When Rb5K3Th2Se8 (P1) is calculated with HSE06, the mean distance from Rb to its 4 nearest neighbours is 3.363 Å.

We ran HSE06 on K5Rb3Th2Se8 (P1) and found that its mean distance from Rb to its 4 nearest neighbours is 3.329 Å.